Computed values

According to PET-OMat-S (machine-learned potential), Fe12Ga3Ge (#44) has a G_Hill of 60.83 GPa, a Hill-averaged Young's modulus of 156.0 GPa, a maximum zone-centre vibrational frequency of the computational cell of 283.4 cm-1, a mixing energy relative to Fe3Ge and Fe3Ga in the P63/mmc structure of -2.182 meV/atom, a Poisson's ratio νH in the Hill approximation of 0.282 and a polycrystalline longitudinal sound velocity of 4.958 km/s.